Computed values

Crystal; Case; Functional; Remark; Band position (harmonic approximation) [cm-1]
α-cristobalite SiO2(101) with 4.9 single silanols per nm²; loss peak (mostly the O-H stretch of weakly hydrogen-bonded OH bonded to Si) in the infrared difference spectrum (after less before, reacting groups only, field normal to the surface, 20 cm-1 line width) of the step O-SiMe3* + Al2Me6 → O-Al2Me5* + SiMe4 (earlier: SiMe3(NMe2) binds at O-H and loses NMe2 as HNMe2), 1.6 nm² cell; r2SCAN+rVV10; "such values missed their lab check in r2SCAN+rVV10; the product may have lower forms"; 3689